Simulation summary

LiNbO3 [C2/m] was studied in LDA, where its electron effective mass equals 1.29 electron masses.